First-principles data

Within r2SCAN+U and HSE06, CoO6Y3 [Cmc21, No. 36] (remark: signs depend on the cell's orientation) is found to have a piezoelectric stress coefficient (e15) of 0.43 C/m², a piezoelectric stress coefficient (e24) of -0.09 C/m², a piezoelectric stress coefficient (e31) of -0.20 C/m², a piezoelectric stress coefficient (e32) of -0.44 C/m² and a piezoelectric stress coefficient (e33) of -0.03 C/m².

O3PbRb2 [Cmc21, No. 36] was studied in DFT (r2SCAN) (remark: signs depend on the cell's orientation), where its piezoelectric stress coefficient (e15) equals 0.17 C/m², its piezoelectric stress coefficient (e24) equals -0.13 C/m², its piezoelectric stress coefficient (e31) equals 0.46 C/m², its piezoelectric stress coefficient (e32) equals -0.49 C/m² and its piezoelectric stress coefficient (e33) equals 0.32 C/m².

Within DFT (r2SCAN), disodium tetrasulfide [I-42d, No. 122] (remark: signs depend on the cell's orientation) is found to have a piezoelectric stress coefficient (e14) of 0.03 C/m² and a piezoelectric stress coefficient (e36) of 0.05 C/m².

Within DFT (r2SCAN), HfMgS5Sr2 [Cmc21, No. 36] (remark: signs depend on the cell's orientation) is found to have a piezoelectric stress coefficient (e15) of 0.32 C/m², a piezoelectric stress coefficient (e24) of 0.14 C/m², a piezoelectric stress coefficient (e31) of 0.14 C/m², a piezoelectric stress coefficient (e32) of 0.43 C/m² and a piezoelectric stress coefficient (e33) of 0.77 C/m².

AgBaO9P3 [P212121, No. 19] was studied in DFT (r2SCAN) (remark: signs depend on the cell's orientation), where its piezoelectric stress coefficient (e14) equals -0.07 C/m², its piezoelectric stress coefficient (e25) equals 0.02 C/m² and its piezoelectric stress coefficient (e36) equals 0.10 C/m².

IrPS [P213, No. 198] was studied in DFT (r2SCAN) (remark: signs depend on the cell's orientation), where its piezoelectric stress coefficient (e14) equals 0.09 C/m².

AlGd3MnS7 [P63, No. 173] was studied in r2SCAN and HSE06 (remark: signs depend on the cell's orientation), where its piezoelectric stress coefficient (e14) equals 0.01 C/m², its piezoelectric stress coefficient (e15) equals 0.02 C/m², its piezoelectric stress coefficient (e31) equals -0.07 C/m² and its piezoelectric stress coefficient (e33) equals -1.21 C/m².

B3GeO7Rb [Pna21, No. 33] was studied in DFT (r2SCAN) (remark: signs depend on the cell's orientation), where its piezoelectric stress coefficient (e15) equals 0.06 C/m², its piezoelectric stress coefficient (e24) equals 0.10 C/m², its piezoelectric stress coefficient (e31) equals 0.04 C/m², its piezoelectric stress coefficient (e32) equals 0.09 C/m² and its piezoelectric stress coefficient (e33) equals -0.14 C/m².